DFT results

At the DFT-r2SCAN level, the (001) surface plane of CaPdIn2 in #63 (3.9 Å thick layer) shows a mean NN distance of 2.819 Å, a film thickness (nucleus to nucleus) of 2.906 Å and a shortest interatomic distance of 2.777 Å. According to DFT-r2SCAN, the (110) surface plane of Ra2SrPtO6 in #225 (6.1 Å thick layer) has a mean NN distance of 2.144 Å, a film thickness (nucleus to nucleus) of 5.029 Å and a shortest interatomic distance of 1.875 Å. According to DFT-HSE06, the (100) surface plane of Ag2InGaTe4 in #121 (9.4 Å thick layer) has a mean NN distance of 2.735 Å, a film thickness (nucleus to nucleus) of 9.161 Å and a shortest interatomic distance of 2.654 Å. According to DFT-HSE06, the (100) surface of K2CdCl4 in C2/m (11.5 Å film) has a mean NN distance of 2.772 Å, a film thickness (nucleus to nucleus) of 9.441 Å and a shortest interatomic distance of 2.573 Å. According to DFT-r2SCAN, the (101) surface of SrNi4In2 in I4/mcm (11.0 Å film) has a mean NN distance of 2.523 Å, a film thickness (nucleus to nucleus) of 10.21 Å and a shortest interatomic distance of 2.268 Å. At the r2SCAN+D3(BJ) level, a 2D sheet of BiSbSeTe2 in #166 (2-layer-thick film) shows a mean NN distance of 3.010 Å, an out-of-plane distance between the outermost atoms of 17.33 Å and an average interlayer distance d of 10.13 Å. At the DFT-r2SCAN level, the (10-11) surface plane of Au7Ag6 in #166 (13.9 Å thick layer) shows a mean NN distance of 2.763 Å, a film thickness (nucleus to nucleus) of 13.11 Å and a shortest interatomic distance of 2.692 Å. At the DFT-r2SCAN level, the (10-10) surface plane of Ti3Ir2Ge3 in #189 (12.2 Å thick layer) shows a mean NN distance of 2.565 Å, a film thickness (nucleus to nucleus) of 10.12 Å and a shortest interatomic distance of 2.507 Å. At the DFT-r2SCAN level, the (010) surface plane of Sc6O5 in #12 (4.7 Å thick layer) shows a mean NN distance of 2.166 Å, a film thickness (nucleus to nucleus) of 3.360 Å and a shortest interatomic distance of 2.113 Å. At the DFT-r2SCAN level, the (110) surface plane of V2Sn in #139 (9.1 Å thick layer) shows a mean NN distance of 2.510 Å, a film thickness (nucleus to nucleus) of 7.635 Å and a shortest interatomic distance of 2.375 Å. At the DFT-PBEsol level, the (010) surface plane of Au2GeBi2 in #2 (18.0 Å thick layer) shows a mean NN distance of 2.718 Å, a film thickness (nucleus to nucleus) of 16.47 Å and a shortest interatomic distance of 2.511 Å. At the DFT-r2SCAN level, the (001) surface plane of AuIn in #63 (6.4 Å thick layer) shows a mean NN distance of 2.814 Å, a film thickness (nucleus to nucleus) of 4.415 Å and a shortest interatomic distance of 2.783 Å. At the DFT-r2SCAN level, the (110) surface plane of Zr2Co3Si4 in #64 (9.6 Å thick layer) shows a mean NN distance of 2.363 Å, a film thickness (nucleus to nucleus) of 8.894 Å and a shortest interatomic distance of 2.232 Å. At the DFT-r2SCAN level, the (110) surface plane of MgSc3Ni2 in #123 (6.7 Å thick layer) shows a mean NN distance of 2.693 Å, a film thickness (nucleus to nucleus) of 4.535 Å and a shortest interatomic distance of 2.490 Å. According to DFT-r2SCAN, the (100) surface plane of Pt8PdAl2 in #12 (13.3 Å thick layer) has a mean NN distance of 2.588 Å, a film thickness (nucleus to nucleus) of 12.13 Å and a shortest interatomic distance of 2.480 Å. According to DFT-r2SCAN, the (010) surface plane of Y3Ir in #62 (9.2 Å thick layer) has a mean NN distance of 2.803 Å, a film thickness (nucleus to nucleus) of 7.741 Å and a shortest interatomic distance of 2.771 Å.